Simulation summary

transition-state theory on optB88-vdW//r2SCAN+rVV10 predicts that tetrakis(ethylmethylamido)hafnium adsorbed on a full inhibitor layer of bis(dimethylamino)dimethylsilane (bound by SiMe2(NMe2)2 + H* → SiC4H12N* + C2H7N; 2.1 per nm²), less one molecule per cell, on amorphous SiO2 with 4.1 OH per nm² (1.45 nm² cell) (remark: not checked against measurements; one patch of a glass that a learned potential made; the reference layer relaxed to a lower form; the slab has a lower form; with estimated vibrations) has an Arrhenius activation energy E$_{a}$,des for desorption of the intact molecule, T = 250 °C of 1.18 eV, a log10 k$_{des}$ (k$_{des}$ in s⁻¹) for desorption of the intact molecule at 150 °C of 6.4, a log10 k$_{des}$ (k$_{des}$ in s⁻¹) for desorption of the intact molecule at 250 °C of 9.1 and a log10 k$_{des}$ (k$_{des}$ in s⁻¹) for desorption of the intact molecule at 350 °C of 10.9.
transition-state theory on optB88-vdW//r2SCAN+rVV10 gives HfI4 adsorbed on a full inhibitor layer of acetic acid (bound by AcOH + NH2* → C2H3O2* + NH3; 4.3 per nm²), less one molecule per cell, on amorphous Si$_{3}$N$_{4}$ film surface with NH$_{2}$ and NH site densities of 4.3 and 4.3 nm⁻², respectively (supercell area of 1.16 nm²) (remark: not checked against measurements; one patch of a glass that a learned potential made; the slab has a lower form; with estimated vibrations) an Arrhenius activation energy E$_{a}$,des for desorption of the intact molecule, T = 250 °C of 1.80 eV, a log10 k$_{des}$ (k$_{des}$ in s⁻¹) for desorption of the intact molecule at 150 °C of -2.8, a log10 k$_{des}$ (k$_{des}$ in s⁻¹) for desorption of the intact molecule at 250 °C of 1.3 and a log10 k$_{des}$ (k$_{des}$ in s⁻¹) for desorption of the intact molecule at 350 °C of 4.1.
transition-state theory on rev-vdW-DF2//r2SCAN+rVV10 predicts that tetrakis(dimethylamido)hafnium adsorbed on bare WC(0001), ending in W (0.88 nm² cell) (remark: not checked against measurements) has an Arrhenius activation energy E$_{a}$,des for desorption of the intact molecule, T = 250 °C of 3.58 eV, a log10 k$_{des}$ (k$_{des}$ in s⁻¹) for desorption of the intact molecule at 150 °C of -18.5, a log10 k$_{des}$ (k$_{des}$ in s⁻¹) for desorption of the intact molecule at 250 °C of -10.3, a log10 k$_{des}$ (k$_{des}$ in s⁻¹) for desorption of the intact molecule at 350 °C of -4.8 and a log10 k$_{des}$ (k$_{des}$ in s⁻¹) for desorption of the intact molecule at 450 °C of -0.8.
transition-state theory on r2SCAN+rVV10 predicts that Mo(CO)6 adsorbed on a full inhibitor layer of pyrrole (bound by pyrrole → C4H4N* + ½ H2; 4.6 per nm²) on clean Mo(110) surface (supercell area of 1.54 nm²) (remark: not checked against measurements; with estimated vibrations) has an Arrhenius activation energy E$_{a}$,des for desorption of the intact molecule, T = 250 °C of 0.48 eV, a log10 of the prefactor of molecular desorption in s⁻¹ at 250 °C of 16.4, a log10 k$_{des}$ (k$_{des}$ in s⁻¹) for desorption of the intact molecule at 150 °C of 10.7, a log10 k$_{des}$ (k$_{des}$ in s⁻¹) for desorption of the intact molecule at 250 °C of 11.8 and a log10 k$_{des}$ (k$_{des}$ in s⁻¹) for desorption of the intact molecule at 350 °C of 12.5.
transition-state theory on optB88-vdW//r2SCAN+rVV10 predicts that trichloro(cyclopentadienyl)hafnium adsorbed on amorphous MoO$_{3}$ with 4.1 × 10¹⁴ OH/cm² (model of Mo native oxide) (supercell area of 1.46 nm²) (remark: not checked against measurements; one patch of a glass that a learned potential made) has an Arrhenius activation energy E$_{a}$,des for desorption of the intact molecule, T = 250 °C of 1.10 eV, a log10 k$_{des}$ (k$_{des}$ in s⁻¹) for desorption of the intact molecule at 150 °C of 5.1, a log10 k$_{des}$ (k$_{des}$ in s⁻¹) for desorption of the intact molecule at 250 °C of 7.6, a log10 k$_{des}$ (k$_{des}$ in s⁻¹) for desorption of the intact molecule at 350 °C of 9.3 and a log10 k$_{des}$ (k$_{des}$ in s⁻¹) for desorption of the intact molecule at 450 °C of 10.5.
transition-state theory on r2SCAN+rVV10 predicts that ethanethiol adsorbed on bare TiN(100) surface (supercell area of 1.16 nm²) (remark: not checked against measurements) has an Arrhenius activation energy E$_{a}$,des for desorption of the intact molecule, T = 250 °C of 0.75 eV, a log10 of the prefactor of molecular desorption in s⁻¹ at 250 °C of 16.4, a log10 k$_{des}$ (k$_{des}$ in s⁻¹) for desorption of the intact molecule at 150 °C of 7.5, a log10 k$_{des}$ (k$_{des}$ in s⁻¹) for desorption of the intact molecule at 250 °C of 9.3, a log10 k$_{des}$ (k$_{des}$ in s⁻¹) for desorption of the intact molecule at 350 °C of 10.4 and a log10 k$_{des}$ (k$_{des}$ in s⁻¹) for desorption of the intact molecule at 450 °C of 11.2.
transition-state theory on r2SCAN+rVV10 gives Mo(CO)6 adsorbed on a full inhibitor layer of octylphosphonic acid (bound by OctPO3H2 → PC8H18O3* + ½ H2; 5.4 per nm²), less one molecule per cell, on clean W(110) surface (supercell area of 1.48 nm²) (remark: not checked against measurements; the reference layer relaxed to a lower form; with estimated vibrations) an Arrhenius activation energy E$_{a}$,des for desorption of the intact molecule, T = 250 °C of 0.43 eV, a log10 of the prefactor of molecular desorption in s⁻¹ at 250 °C of 16.4, a log10 k$_{des}$ (k$_{des}$ in s⁻¹) for desorption of the intact molecule at 150 °C of 11.3, a log10 k$_{des}$ (k$_{des}$ in s⁻¹) for desorption of the intact molecule at 250 °C of 12.3 and a log10 k$_{des}$ (k$_{des}$ in s⁻¹) for desorption of the intact molecule at 350 °C of 13.0.
transition-state theory on r2SCAN+rVV10 predicts that tris(acetylacetonato)ruthenium adsorbed on amorphous TiO$_{2}$ with 4.1×10¹⁴ OH/cm² (supercell area of 1.46 nm²) (remark: not checked against measurements; a lower, reacted state exists; one patch of a glass that a learned potential made) has an Arrhenius activation energy E$_{a}$,des for desorption of the intact molecule, T = 250 °C of 1.41 eV, a log10 of the prefactor of molecular desorption in s⁻¹ at 250 °C of 20.5, a log10 k$_{des}$ (k$_{des}$ in s⁻¹) for desorption of the intact molecule at 150 °C of 3.7, a log10 k$_{des}$ (k$_{des}$ in s⁻¹) for desorption of the intact molecule at 250 °C of 6.9, a log10 k$_{des}$ (k$_{des}$ in s⁻¹) for desorption of the intact molecule at 350 °C of 9.1 and a log10 k$_{des}$ (k$_{des}$ in s⁻¹) for desorption of the intact molecule at 450 °C of 10.6.
transition-state theory on optB88-vdW//r2SCAN+rVV10 predicts that H2O adsorbed on a full inhibitor layer of acetylacetone (enol) (bound by Hacac + OH* → C5H7O2* + H2O; 3.3 per nm²) on amorphous HfO$_{2}$ with 6.7×10¹⁴ OH/cm² (supercell area of 1.19 nm²) (remark: r2SCAN+rVV10 missed its lab check on layers' densities and losses; one patch of a glass that a learned potential made) has an Arrhenius activation energy E$_{a}$,des for desorption of the intact molecule, T = 250 °C of 0.78 eV, a log10 k$_{des}$ (k$_{des}$ in s⁻¹) for desorption of the intact molecule at 150 °C of 6.8, a log10 k$_{des}$ (k$_{des}$ in s⁻¹) for desorption of the intact molecule at 250 °C of 8.6, a log10 k$_{des}$ (k$_{des}$ in s⁻¹) for desorption of the intact molecule at 350 °C of 9.8 and a log10 k$_{des}$ (k$_{des}$ in s⁻¹) for desorption of the intact molecule at 450 °C of 10.6.
transition-state theory on optB88-vdW//r2SCAN+rVV10 gives MoO2Cl2 adsorbed on a full inhibitor layer of bis(dimethylamino)dimethylsilane (bound by SiMe2(NMe2)2 + H* → SiC4H12N* + C2H7N; 2.3 per nm²), less one molecule per cell, on hydroxylated monoclinic ZrO2(-111), with 4.5 bridging OH per nm² (1.33 nm² cell) (remark: not checked against measurements; with estimated vibrations) an Arrhenius activation energy E$_{a}$,des for desorption of the intact molecule, T = 400 °C of 2.51 eV, a log10 k$_{des}$ (k$_{des}$ in s⁻¹) for desorption of the intact molecule at 250 °C of -5.5, a log10 k$_{des}$ (k$_{des}$ in s⁻¹) for desorption of the intact molecule at 400 °C of -0.1 and a log10 k$_{des}$ (k$_{des}$ in s⁻¹) for desorption of the intact molecule at 550 °C of 3.3.
transition-state theory on optB88-vdW//r2SCAN+rVV10 predicts that dichlorobis(cyclopentadienyl)hafnium adsorbed on a full inhibitor layer of acetylacetone (enol) (bound by Hacac → C5H7O2* + ½ H2; 2.5 per nm²) on clean Ru(0001) surface (supercell area of 1.57 nm²) (remark: not checked against measurements; with estimated vibrations) has an Arrhenius activation energy E$_{a}$,des for desorption of the intact molecule, T = 250 °C of 1.01 eV, a log10 k$_{des}$ (k$_{des}$ in s⁻¹) for desorption of the intact molecule at 150 °C of 5.6, a log10 k$_{des}$ (k$_{des}$ in s⁻¹) for desorption of the intact molecule at 250 °C of 7.9 and a log10 k$_{des}$ (k$_{des}$ in s⁻¹) for desorption of the intact molecule at 350 °C of 9.5.
transition-state theory on rev-vdW-DF2//r2SCAN+rVV10 gives (cyclopentadienyl)trimethoxohafnium adsorbed on clean Cu(111) surface (supercell area of 0.88 nm²) (remark: this method missed its lab check on desorption) an Arrhenius activation energy E$_{a}$,des for desorption of the intact molecule, T = 250 °C of 0.74 eV, a log10 k$_{des}$ (k$_{des}$ in s⁻¹) for desorption of the intact molecule at 150 °C of 11.3 and a log10 k$_{des}$ (k$_{des}$ in s⁻¹) for desorption of the intact molecule at 250 °C of 13.0.
transition-state theory on optB88-vdW//r2SCAN+rVV10 gives aniline adsorbed on OH/H$_{2}$O-terminated GaN(0001), with OH on 3/4 and H$_{2}$O on 1/4 of the topmost Ga atoms (supercell area of 1.05 nm²) (remark: not checked against measurements; the polar slab has an unscreened field; the slab has a lower form) an Arrhenius activation energy E$_{a}$,des for desorption of the intact molecule, T = 250 °C of 0.72 eV, a log10 k$_{des}$ (k$_{des}$ in s⁻¹) for desorption of the intact molecule at 150 °C of 8.8, a log10 k$_{des}$ (k$_{des}$ in s⁻¹) for desorption of the intact molecule at 250 °C of 10.5, a log10 k$_{des}$ (k$_{des}$ in s⁻¹) for desorption of the intact molecule at 350 °C of 11.6 and a log10 k$_{des}$ (k$_{des}$ in s⁻¹) for desorption of the intact molecule at 450 °C of 12.4.
transition-state theory on optB88-vdW//r2SCAN+rVV10 gives dicarbonyl(methylcyclopentadienyl)(nitrosyl)molybdenum adsorbed on native copper oxide modeled as Cu$_{2}$O(100) with 5.6 bridging OH nm⁻² (supercell area of 1.43 nm²) (remark: not checked against measurements) an Arrhenius activation energy E$_{a}$,des for desorption of the intact molecule, T = 250 °C of 0.83 eV, a log10 k$_{des}$ (k$_{des}$ in s⁻¹) for desorption of the intact molecule at 150 °C of 8.1, a log10 k$_{des}$ (k$_{des}$ in s⁻¹) for desorption of the intact molecule at 250 °C of 10.0, a log10 k$_{des}$ (k$_{des}$ in s⁻¹) for desorption of the intact molecule at 350 °C of 11.3 and a log10 k$_{des}$ (k$_{des}$ in s⁻¹) for desorption of the intact molecule at 450 °C of 12.2.
transition-state theory on HSE06-D3(BJ)//r2SCAN+rVV10 predicts that H2O adsorbed on a full inhibitor layer of bis(dimethylamino)dimethylsilane (bound by SiMe2(NMe2)2 + H* → SiC4H12N* + C2H7N; 3.1 per nm²) on amorphous Ta$_{2}$O$_{5}$ with 4.7×10¹⁴ OH/cm² (supercell area of 1.27 nm²) (remark: r2SCAN+rVV10 missed its lab check on layers' densities and losses; one patch of a glass that a learned potential made; the slab has a lower form) has an Arrhenius activation energy E$_{a}$,des for desorption of the intact molecule, T = 250 °C of 0.53 eV, a log10 k$_{des}$ (k$_{des}$ in s⁻¹) for desorption of the intact molecule at 150 °C of 9.8, a log10 k$_{des}$ (k$_{des}$ in s⁻¹) for desorption of the intact molecule at 250 °C of 11.1, a log10 k$_{des}$ (k$_{des}$ in s⁻¹) for desorption of the intact molecule at 350 °C of 11.9 and a log10 k$_{des}$ (k$_{des}$ in s⁻¹) for desorption of the intact molecule at 450 °C of 12.4.
transition-state theory on rev-vdW-DF2//r2SCAN+rVV10 gives methoxytrimethylsilane adsorbed on amorphous Al$_{2}$O$_{3}$ with 7.2×10¹⁴ OH/cm² (supercell area of 1.11 nm²) (remark: not checked against measurements; one patch of a glass that a learned potential made; the slab has a lower form) an Arrhenius activation energy E$_{a}$,des for desorption of the intact molecule, T = 250 °C of 0.91 eV, a log10 k$_{des}$ (k$_{des}$ in s⁻¹) for desorption of the intact molecule at 150 °C of 8.1, a log10 k$_{des}$ (k$_{des}$ in s⁻¹) for desorption of the intact molecule at 250 °C of 10.2, a log10 k$_{des}$ (k$_{des}$ in s⁻¹) for desorption of the intact molecule at 350 °C of 11.6 and a log10 k$_{des}$ (k$_{des}$ in s⁻¹) for desorption of the intact molecule at 450 °C of 12.6.
transition-state theory on r2SCAN+rVV10 gives MoO2Cl2 adsorbed on a full inhibitor layer of butanethiol (bound by BuSH + OH* → C4H9S* + H2O; 4.1 per nm²) on amorphous WO$_{3}$, OH coverage 4.1 nm⁻² (native WOx model) (supercell area of 1.46 nm²) (remark: not checked against measurements; one patch of a glass that a learned potential made; with estimated vibrations) an Arrhenius activation energy E$_{a}$,des for desorption of the intact molecule, T = 400 °C of 0.76 eV, a log10 of the prefactor of molecular desorption in s⁻¹ at 400 °C of 17.7, a log10 k$_{des}$ (k$_{des}$ in s⁻¹) for desorption of the intact molecule at 250 °C of 10.4, a log10 k$_{des}$ (k$_{des}$ in s⁻¹) for desorption of the intact molecule at 400 °C of 12.0 and a log10 k$_{des}$ (k$_{des}$ in s⁻¹) for desorption of the intact molecule at 550 °C of 13.1.